{"compound": "rutile GeO2", "system": "vanadium diffusing interstitially, path: the lowest for long-range travel along one line, charge +3", "method": "HSE", "remark": "the supercell may bias an open shell's anisotropy; not checked against measurements", "biaxial strain sensitivity of the activation energy for migration, (001) plane, tension positive [meV/%]": -55, "strain coefficient of the migration energy under uniaxial tension along [100] [meV/%]": -15}